First-principles data

crystal  system  theory  index of refraction at λ = 589 nm (HSE06)  birefringence Δn (λ = 589 nm, HSE06 bands)
chalcopyrite beryllium silicon nitride  wavelength: 589  HSE06  2.03  0.001